Q: What does PBEsol give for Mg14NaV (#187) ((0001)-plane biaxial strain: +1.6%)?
A: The magnetic moment is 0.2 μB per atom.